Calculated properties

five-coordinate site of α-AlF3(01-12), reaction Al(acac)2* + F* → Al vacancy + AlF(acac)2(g) at a top Al atom (originally bonded to 5 F), cell area 1.92 nm² by r2SCAN+rVV10 (remark: not checked against measurements; a state may be metastable) -> desorption energy of the etch product 5.50 eV